[DFT-PBE] NaCl-type YS: N(E) within ~0.2 eV of EF = 0.465 states/eV per atom, average vF = 8.568 10⁵ m/s